DFT results

With PBEsol on HSE06 geometries, we obtain for the Si–vacancy complex (Si$_\text{In}$–V$_\text{In}$) in InP (charge -1, spin 1/2, about C1 symmetry, nucleus: In with 4 P at 2.54 to 2.57 Å, 2.55 Å from the atom with the most spin) (remark: the isotropic part lacks core polarization) an isotropic ¹¹⁵In hyperfine coupling a of -64.6 MHz and an axial ¹¹⁵In hyperfine coupling b (A∥ = a + 2b) of 2.96 MHz.
With PBEsol on HSE06 geometries, we obtain for the Mg–N complex (Mg$_\text{In}$–N$_\text{O}$) in bixbyite In$_{2}$O$_{3}$ (charge +2, spin 1, on the In site with 6 O at a mean 2.19 Å, about C1 symmetry, nucleus: In with 5 O at 2.10 to 2.18 Å and 1 N at 2.51 Å, 2.51 Å from the atom with the most spin) (remark: the isotropic part lacks core polarization) an isotropic ¹¹⁵In hyperfine coupling a of 29.2 MHz and an axial ¹¹⁵In hyperfine coupling b (A∥ = a + 2b) of 7.19 MHz.
With PBEsol on HSE06 geometries, we obtain for the N–vacancy complex (N$_\text{O}$–V$_\text{In}$) in ZnGaInO$_{4}$ (P2/m) (Ga and Zn ordered in rows, charge -1, spin 1/2, on the In site with 6 O at a mean 2.19 Å and the O site with 1 Ga and 3 In at a mean 2.15 Å, about C1 symmetry, nucleus: In with 6 O at 2.08 to 2.31 Å, 3.11 Å from the atom with the most spin) (remark: this charge is never the stable one; the isotropic part lacks core polarization) an isotropic ¹¹⁵In hyperfine coupling a of 20.9 MHz and an axial ¹¹⁵In hyperfine coupling b (A∥ = a + 2b) of 2.27 MHz.
Calculations on the Be–In complex (Be$_\text{Ga}$–In$_\text{Ga}$) in β-Ga$_{2}$O$_{3}$ (charge +1, spin 1, on the Ga site with 4 O at a mean 1.84 Å and the Ga site with 6 O at a mean 2.00 Å, about C1 symmetry, nucleus: In with 6 O at 2.06 to 2.26 Å, part of the defect, 2.26 Å from the atom with the most spin) with r2SCAN on HSE06 geometries (remark: the isotropic part lacks core polarization) yield an isotropic ¹¹⁵In hyperfine coupling a of -43.8 MHz and an axial ¹¹⁵In hyperfine coupling b (A∥ = a + 2b) of -0.70 MHz.